DFT results

| Crystal | Symmetry | Method | Bulk modulus [GPa] |
|---|---|---|---|
| SrAlGeH | P3m1 | r²SCAN | 54 |
| RuPS | P2_1/c, monoclinic | r²SCAN | 173 |
| Y5Re2O12 | C2/m | r²SCAN | 178 |
| Tl3BiTe | P2_1/m, monoclinic | r²SCAN+rVV10 | 24 |
| Co11ZnGa24 | I4/mmm, tetragonal | r²SCAN | 126 |
| CsPaO3 | Pm-3m, cubic | r²SCAN | 142 |
| TiCuIn | P6_3/mmc, hexagonal | r²SCAN | 112 |
| CuHg2AlTe4 | I-42m | r²SCAN+rVV10 | 50 |
| LaPd2GeSb | P4/nmm, tetragonal | r²SCAN+rVV10 | 115 |
| aluminum monosulfide | R3m, rhombohedral | r²SCAN+D4 | 33 |
| Li2SmAu3 | P6_3/mmc, hexagonal | r²SCAN | 70 |
| NdVO4 | I41/amd | r²SCAN+rVV10 | 133 |
| Pd12Au3Sb | Im-3m, cubic | r²SCAN | 175 |
| epsilon-Fe2N-type tungsten semicarbide | - | r²SCAN | 354 |
| Gd3InO6 | R-3 | r²SCAN+rVV10 | 151 |
| Ti2SiC | P6_3/mmc, hexagonal | PBEsol | 179 |